DFT results

compound  space group  method  mean interband ε2 from 800 to 2500 nm
Ta5AlB2  I4/mcm, #140  r2SCAN  34
La2Cu2SnSi  P-6m2, #187  r2SCAN  25
Sc4As3Te  Cmmm  r2SCAN  5.2
ScRh3P2  C2/m  r2SCAN  29
Au14ZnIn  P4/mmm  r2SCAN  19
Mg3Pt2  Immm, #71  r2SCAN  16
Zr2VZn  P4/mmm, #123  r2SCAN  35
Sc2NiAu  P4/mmm, #123  r2SCAN  7.9
Zr5Zn4In  P4/mmm, #123  r2SCAN  33
Ti4InAsN2  P-6m2, #187  r2SCAN  37
HoNiSi2  Cmcm, #63  r2SCAN  20
YZrSi2  Pmc21, #26  r2SCAN  27
Nb2WS6  C2/m  r2SCAN+rVV10  9.1
Nb3InC  Cmcm, #63  r2SCAN  36
Pd6Cu5P  Immm, #71  r2SCAN  40
Ni9S8  Fm-3m, #225  r2SCAN  25